Simulation summary

With r2SCAN+rVV10, we obtain for Rb3KAu6S5 in P31m an electrons per atom (filled shells, Rb 4p) of 6.0, a band centre from the valence band top (filled shells, Rb 4p) of -10.75 eV, an electrons per atom (filled shells, K 3p) of 6.0, a band centre from the valence band top (filled shells, K 3p) of -13.34 eV, an electrons per atom (filled shells, Au 5d) of 9.6 and a band centre from the valence band top (filled shells, Au 5d) of -3.19 eV.